## bare Cu(111) surface, Ga atom (in ClGa; bonded to Cl, and to 3 Cu of the surface) of reacted GaCl3 (split into ClGa (on Cu) and 2 × Cl (on Cu)), θ = 1.14 nm⁻²
r²SCAN+rVV10 results
remark: other products may be lower
bond length Ga-Cl: 2.12 Å
shortest bond length Ga-Cu (to the surface): 2.38 Å
longest bond length Ga-Cu (to the surface): 2.43 Å
height above the adsorbate-free surface's top heavy atom: 1.9 Å

## bare Ru(0001), Ga atom (bonded to 3 Cl, and to 3 Ru of the surface) of intact adsorbed GaCl3, coverage 0.99 per nm²
r²SCAN+rVV10 results
remark: at best metastable, as a reacted form is lower
bond length Ga-Cl: 2.25 Å
shortest bond length Ga-Ru (to the surface): 2.54 Å
longest bond length Ga-Ru (to the surface): 2.55 Å
height above the adsorbate-free surface's top heavy atom: 2.0 Å